Calculated properties

Within MACE-MPA-0 (machine-learned potential), LiCaPb2 in F-43m, no. 216 is found to have a lowest optical phonon at the zone centre (negative if imaginary) of 60.31 cm⁻¹.